Computed values

r2SCAN + transition-state theory run on H_i defect in amorphous In-Ga-Zn oxide, cation ratio In:Ga:Zn = 1:4:1, 174-atom sample no. 4 (remark: a learned potential made the glass; the activation energy is too high, to judge by measurements) finished: log₁₀(D / cm² s⁻¹) at 100 °C for EF = E_CBM, including trapping at q = -1 = -22.0, log₁₀(D / cm² s⁻¹) at 200 °C for EF = E_CBM, including trapping at q = -1 = -17.6, log₁₀(D / cm² s⁻¹) at 300 °C for EF = E_CBM, including trapping at q = -1 = -14.8, log₁₀(D / cm² s⁻¹) at 400 °C for EF = E_CBM, including trapping at q = -1 = -12.9
DFT-HSE06 run on polar orthorhombic (Pca21) ZrO2 with Ta on 12.5% of the cation sites and N on 6.25% of the anion sites, stress-free, one quasi-random Zr28Ta4O60N4 cell, single domain, axis 1 the long one and 3 along the polarization as counted from fluorite (remark: not checked against measurements) finished: elastic stiffness constant C11 = 353 GPa, elastic stiffness constant C22 = 413 GPa, elastic stiffness constant C33 = 414 GPa, elastic stiffness constant C23 = 136 GPa, elastic stiffness constant C13 = 101 GPa, elastic stiffness constant C12 = 130 GPa
B2GP-PLYP-D3(BJ)//ωB97X-D3(BJ) run on the gas-phase dissociative ionization e⁻ + Ti(MeCp)I3 → Ti(MeCp)I2 + I⁺ + 2 e⁻ (remark: not checked against measurements; includes a large, rough spin-orbit shift) finished: thermochemical threshold Eth(0 K) = 13.08 eV
r2SCAN ΔSCF on r2SCAN+rVV10 geometries run on amorphous SiO2 with 4.1 OH groups/nm², C atom (in a molecule with no bond to the surface; bonded to 2 O and C) of intact adsorbed CF3COOH, coverage 0.69 per nm² (remark: not checked against measurements; one small patch, and a learned potential made the glass; the surface is metastable, as it has a lower form) finished: C 1s binding energy minus that of C bonded to 2 O and C in gaseous CF3COOH = -0.68 eV, initial-state C 1s CLS vs. C with 2 O and one C as nearest neighbors in CF3COOH vapor = 0.33 eV, C 1s final-state shift vs. C with 2 O and one C as nearest neighbors in CF3COOH vapor = -1.01 eV
transition-state theory with Eckart tunneling on ωB97M-V//ωB97X-D3(BJ) run on formation of WF5 and HF from WF6 and a free H atom via gas-phase abstraction (remark: not checked against measurements; strong spin-orbit coupling is left out) finished: log₁₀ of the rate coefficient in cm³ molecule⁻¹ s⁻¹ at 100 °C in the high-pressure limit = -17.7, log₁₀ of the rate coefficient in cm³ molecule⁻¹ s⁻¹ at 200 °C in the high-pressure limit = -16.4, log₁₀ of the rate coefficient in cm³ molecule⁻¹ s⁻¹ at 300 °C in the high-pressure limit = -15.3, log₁₀ of the rate coefficient in cm³ molecule⁻¹ s⁻¹ at 400 °C in the high-pressure limit = -14.5
transition-state theory on r2SCAN+rVV10 run on Si(100)-(2×1), with one H on each dimer atom, reaction Si-H* + HfCp2Cl2 → Si-Cl* + HfH(C5H5)2Cl (HfCp2Cl2 = dichlorobis(cyclopentadienyl)hafnium), 1.18 nm² cell, gas at 10 Pa (remark: this method missed its lab check on sticking probabilities) finished: Arrhenius Ea of the reaction from the adsorbed state at 250 °C = 1.33 eV, log10 of the pre-exponential factor for the reaction from the adsorbed state in s⁻¹ at 250 °C = 12.1, log10[k(250 °C)/s⁻¹] for the adsorbed precursor state reacting = -0.7, log kb (base 10, backward reaction, s⁻¹) at 250 °C = 7.2, base-10 logarithm of the reactive sticking coefficient, 250 °C = -13.9
optB88-vdW//rev-vdW-DF2 run on adsorbed layer of Br atoms on Si-terminated TaSi2(10-12), 1.53 nm² cell (remark: not checked against measurements; the surface itself rearranges) finished: average formation energy per adsorbate at a coverage of 7.9 nm⁻², relative to gas-phase Br2 = -1.70 eV, average formation energy per adsorbate at a coverage of 9.2 nm⁻², relative to gas-phase Br2 = -1.55 eV
HSE06 on r2SCAN+rVV10 geometries run on monoclinic (P21/c) Hf0.5Zr0.5O2 with La on 6.25% of the cation sites and compensating vacancies on 1.56% of the O sites, clamped to the polar phase's (001) plane at -3% biaxial strain, in its own lowest orientation, one quasi-random Hf15Zr15La2O63 cell (remark: not checked against measurements) finished: relative energy with respect to the ferroelectric Pca2_1 film = -20.6 meV per formula unit
LAK on r2SCAN geometries run on amorphous InGaZnO4 (a-InGaZnO4), Zn atom (bonded to 3 O and 1 H; to 4 O without the defect; 1.74 Å from the defect) at interstitial H (charge -1; as H on metal; nearest metals Ga at 1.7 Å, Zn at 1.7 Å, Ga at 3.0 Å, In at 3.3 Å and Ga at 3.4 Å) (remark: such values missed their lab check; a learned potential made the glass; the structure isn't a minimum in HSE06; usually not the lowest form at this charge) finished: QCC C_Q for Zn-67 = -18.8 MHz
scalar-relativistic CCSD(T) run on isolated neutral Ar–Xe atom pair, lowest electronic state found, relative to the separate atoms (remark: the same calculation in r2SCAN missed its lab check on noble gases' repulsion below 80 eV) finished: interaction energy at a separation of 0.9 Å = 273.2 eV, interaction energy at a separation of 1 Å = 191.5 eV, interaction energy at a separation of 1.1 Å = 135.8 eV, interaction energy at a separation of 1.2 Å = 96.37 eV, interaction energy at a separation of 1.3 Å = 68.22 eV, interaction energy at a separation of 1.4 Å = 49.20 eV
r2SCAN+rVV10 run on hydroxylated m-ZrO2(-111) surface (4.5 bridging OH/nm²), MoCl5 adsorbed on a full inhibitor layer of aniline (bound by aniline + OH* → C6H6N* + H2O; 2.3 per nm²), less one molecule per cell,, 1.33 nm² cell (remark: not checked against measurements; includes a rearrangement of the surface) finished: energy change on adsorption of the intact molecule (negative if bound) = -2.70 eV
a collision-limit estimate on r2SCAN-D4//PBE0-D3(BJ) run on the gas-phase reaction Ru(acac)2(cod) → Ru(acac)2 + cod, acac: acetylacetonato, cod: 1,5-cyclooctadiene (remark: not checked against measurements) finished: upper-bound log10 k(p→∞) at 200 °C, with k in s⁻¹ = -3.9, upper-bound log10 k(p→∞) at 300 °C, with k in s⁻¹ = 0.6, upper-bound log10 k(p→∞) at 400 °C, with k in s⁻¹ = 3.7